First-principles data

At the a fit to the RPA's screening (on r2SCAN's bands) level, Al2SiTe (space group I-42d, no. 122) shows a range-separation parameter of the model dielectric function of 1.14 Å⁻¹.

According to a fit to the RPA's screening (on r2SCAN's bands), α-mercuric sulfide has a range-separation parameter of the model dielectric function of 1.27 Å⁻¹.

At the a fit to the RPA's screening (on r2SCAN's bands) level, PbFCl-type praseodymium oxychloride shows a range-separation parameter of the model dielectric function of 1.36 Å⁻¹.

According to a fit to the RPA's screening (on r2SCAN's bands), C6Te2F12 (space group P21/c, no. 14) has a range-separation parameter of the model dielectric function of 1.33 Å⁻¹.